| Crystal | Space group | Case | Functional | Remark | Result |
|---|---|---|---|---|---|
| excess nitrogen atom in a-Ti35Al15N50 | - | single periodic cell, highest barrier point of the easiest cell-spanning diffusion path, surrounded by Al at 1.87 Å and three Ti at 1.87, 2.30, 2.36 Å, static energies without ZPE | DFT (r2SCAN) | not checked against measurements; an unconverged hop may be higher; exchange with the host's own atoms wasn't searched, and may be easier; for H in metallic glasses such barriers are mostly above the measured ones; a learned potential made the glass | activation energy of permeability (per atom, from N2 gas) 1.64 eV; activation energy for diffusion 3.62 eV |
| hydroxyl-terminated α-Al2O3(0001) (15.3 μ-OH/nm²) | - | band of the symmetric C-H stretch of CH2 bonded to C and Zn (one mode per cell) at the reacting site after the step O-SiMe3* + ZnEt2 → O-ZnEt* + SiMe3Et (earlier: SiMe3(NMe2) binds at O-H and loses NMe2 as HNMe2), 1.4 nm² supercell | DFT (PBEsol) | not checked against measurements; another conformer than in r2SCAN+rVV10; the product may have lower forms | out-of-plane IR intensity per cell 5.5 km/mol |
| Hf0.5Zr0.5O2 in the polar orthorhombic Pca2_1 phase | - | Hf16Zr16O64 SQS supercell, one configuration, matched to the polar phase's (011) plane at 0% biaxial strain, own lowest-energy orientation | HSE06 on r²SCAN+rVV10 geometries | not checked against measurements | relative energy (polar Pca2_1 film = 0) 0.0 meV per formula unit |
| InP (indium monophosphide) | - | Sn(In), charge-state-specific ground-state geometry | hybrid DFT (HSE06) | - | ΔE^f (q = +1, EF = Ev, hydrostatic, ΔV/V0 = -1.5%) 10 meV; ΔE^f (q = +1, EF = Ev, hydrostatic, ΔV/V0 = +1.5%) -8 meV; strain-induced shift in formation energy under -2% in-plane biaxial strain on (001), q = +1, EF = E_VBM 87 meV; strain-induced shift in formation energy under +2% in-plane biaxial strain on (001), q = +1, EF = E_VBM 116 meV; ΔE^f (q = +1, EF = Ev, σ ∥ [110], ε = -1%) 54 meV; ΔE^f (q = +1, EF = Ev, σ ∥ [110], ε = +1%) 30 meV |
| SiH2CH3 coadsorbed with a pre-existing Cp adlayer (1.9 per nm²) on Co/Si-terminated CoSi(100) | - | 1.56 nm² surface supercell | rev-vdW-DF2 | - | nearest surface Co distance from adsorbate Si 2.27 Å; d_min(Si_ads-Si_surf) 2.73 Å; nearest surface Co distance from adsorbate H 1.57 Å; adsorbate C–H bond length 1.10 Å; adsorbate C–Si bond length 1.90 Å; max. Si-H bond length (adsorbate) 1.76 Å |
| amorphous phase of Zr2Al2O7 | - | reaction Zr-O + HCl → Zr-Cl + H-O of one molecule with one Zr-O bond, for cleavage of one typical Zr–O bond of length 2.18 Å, Zr center bound to 7 O, departing O bound to 1 Al and 3 Zr, angles at O of 99°, 99° and 131° to the bond | PBE0-D3(BJ) on r²SCAN+rVV10 geometries | the same calculation in r2SCAN+rVV10 missed its lab check on reaction energies; a learned potential made the glass; other bonds change too; the search is unsure in glasses with a metal; the molecule falls apart with no barrier; the attacked bond doesn't fully break; includes a lasting rearrangement of the glass | energy change on reaction, starting from the free gas and the gas-free glass (negative when favoured) 1.76 eV |
| α-cristobalite SiO2(101) with 4.9 single silanols per nm² | - | gain peak (mostly the antisymmetric C-H stretch of CH3 bonded to N) in the infrared difference spectrum (after less before, reacting groups only, field normal to the surface, 20 cm-1 line width) of the step O-HfCl3* + Me2NNH2 → O-HfCl2(NHNMe2)* + HCl (earlier: HfCl4 binds at O-H and loses Cl as HCl), 1.6 nm² cell | r²SCAN+rVV10 | such values missed their lab check in r2SCAN+rVV10; the product may have lower forms | ν̃_harm 3152 cm⁻¹ |
| clean (101) face of TiO2 in the anatase structure | - | surface Ti atom (bonded to 5 O, and to Cl of the adsorbate; 0.8 Å below the adsorbate-free surface's top heavy atom) beside intact adsorbed HCl, θ = 0.86 nm⁻² | r²SCAN ΔSCF on r²SCAN+rVV10 geometries | its lab check passed, but had no case like this; its calibration, in a metal, may not carry over; less sure for a transition metal in a compound | Ti 2p3/2 core ionization energy (relative to the vacuum level of the surface with no adsorbate, calibrated using one experimental peak) 463.36 eV |
| O-site C with added F close to the a-Al2O3/a-InGaZnO4 interface | - | 1.2 Å deep in a-InGaZnO4, measured from interface 1 | DFT (r2SCAN) | one site in one model; one charge is only metastable; the glass itself may hold the carrier; includes a wider rearrangement of the stack; its depth differs with its charge; the same calculation in HSE06 missed its lab check | Et − Ev (0/-1), a-InGaZnO4 2.24 eV |
| single Y adatom on θ-TaN(0001), with a full layer of NH in the places of the next N | - | - | r²SCAN+rVV10 | this method missed its lab check on metal adatoms; it has partly or wholly broken a bond of the surface; the program warned about an electronic state; the slab's magnetism may be an artefact; an idealized termination | adatom binding energy relative to the free atom (negative = bound) -5.841 eV |
| amorphous phase of Ta3N5 | - | reaction Ta-N + HBr → Ta-Br + H-N of one molecule with one Ta-N bond, before the molecule arrives, at one 1.93 Å bond selected for its low-energy transition state, attacked Ta coordinated to 6 N, leaving N to 2 Ta at 145° to that bond | r²SCAN+rVV10 | a learned potential made the glass | net Bader charge of the tantalum atom under attack 2.58 e; net Bader charge on the departing N -1.31 e |
| dissociation of adsorbed Ir(acac)(CO)2 into Ir(CO)2* and acac* on iridium(111) bearing a NH precoverage of 5.6 nm⁻² | - | 1.61 nm² cell, acac: acetylacetonate | harmonic transition-state theory on optB88-vdW//rev-vdW-DF2 | the same calculation in rev-vdW-DF2 missed its lab check on clean surfaces' barriers; the layer has a lower arrangement that the search missed; the barrier may be far too high, as the path may not begin at the reactant's lowest pose; the layer rearranges into a higher form than its reference, and a lower one may exist; the search may have missed a lower arrangement of the layer; DFT didn't follow the whole path; may be too fast, as any rise to the separated fragments isn't counted | log₁₀ of the forward rate constant kf (s⁻¹) at 200 °C -6.8; log₁₀ of the forward rate constant kf (s⁻¹) at 300 °C -3.2; log₁₀ of the forward rate constant kf (s⁻¹) at 400 °C -0.7; log10 of the reactive uptake coefficient at 300 °C, excluding site blocking by the layer -1.5 |
| zircon-type hafnium(IV) silicate | - | nearest-neighbor B(Si)–P(Si) pair, charge-state-specific ground-state geometry | hybrid DFT (HSE06) | not checked against measurements | change in defect formation energy at -1.5% volumetric strain under hydrostatic deformation, charge state 0 -193 meV; change in defect formation energy at +1.5% volumetric strain under hydrostatic deformation, charge state 0 179 meV; ΔE_form (-2% biaxial strain, (001) plane, q = 0) -224 meV; ΔE_form (+2% biaxial strain, (001) plane, q = 0) 103 meV; E_form(ε = -1%) − E_form(ε = 0), uniaxial σ ∥ [100], q = 0, lowest-energy orientation -46 meV; E_form(ε = +1%) − E_form(ε = 0), uniaxial σ ∥ [100], q = 0, lowest-energy orientation 30 meV |
| BPSG with an atomic ratio B:P:Si = 3:2:14 (modeled as Si28B6P4O75) | - | reaction B-O + HBr → B-Br + H-O of one molecule with one B-O bond, at one 1.37 Å bond chosen for a low-energy saddle point, where the B under attack has 3 O neighbours and the leaving O has 1 B and 1 Si, its other bond lying at 118° to this one | PBE0-D3(BJ) on r²SCAN+rVV10 geometries | the same calculation in r2SCAN+rVV10 missed its lab check on reaction energies; the glass is a bond-switching model; the attacked bond doesn't fully break | energy change on reaction, starting from the free gas and the gas-free glass (negative when favoured) 0.41 eV |
| Ru2Al3 | I4/mmm | W(Al), lowest of the nonequivalent sites, elemental-reference or zero-vacancy-energy bounds for the rich limits, equilibrium with other compounds disregarded | DFT (r2SCAN) | not checked against measurements | solution energy of W under Ru-rich conditions, relative to bulk W -0.35 eV; solution energy of W under Al-rich conditions, relative to bulk W 0.93 eV |
| Si on Al's site near the interface of Al2O3 on Si(001) | - | 3.6 Å into the amorphous Al2O3 from interface 2, the lower (001) face of Si against Al2O3, at a site bonded to 4 O, Fermi level at the VBM of Si, against Si and fcc Al | DFT (r2SCAN) | one site in one model; includes a wider rearrangement of the stack; not checked against measurements | formation energy of the defect with charge q = +1 -0.24 eV |